First-principles data

compound & symmetry & case & functional & average DOS within approximately ±0.2 eV of the Fermi level [states/eV per atom] & spin polarization around the Fermi energy [%] & maximum local spin moment [μB] \\
\hline
GdCoPb$_5$ & #123 & -1% biaxial strain in the (001) plane & HISS & 0.422 & -3.48 & 7.201 \\